Calculated properties

clean Si(100)-p(2×2) buckled-dimer surface after addition of 0.8 HBr per nm², recoil ejection of SiBr from the surface, SiBr with 3 Si-Si bonds to the surface given a translational kick straight out along the normal, its Si starting 2.09 Å under the highest atom, in a 1.18 nm² cell at 0 K
functional: HSE06 on r2SCAN geometries
remark: the same calculation in r2SCAN missed its lab check on differences between elements' cohesive energies
frozen-fragment dissociation energy for loss of neutral SiBr: 6.42 eV